Computed values

crystal & space group & system & functional & result \\
\hline
tetragonal beta-bismuth oxide & - & (110) surface, terminated by O over Bi, from the bulk band edges & DFT (r2SCAN) & electron affinity χ 3.41 eV \\
AlNbO4 & P2/c & (111) surface, ending in O over O and O & DFT (r2SCAN) & vertical relaxation of surface oxygen (negative towards the centre of the slab) -0.05 Å \\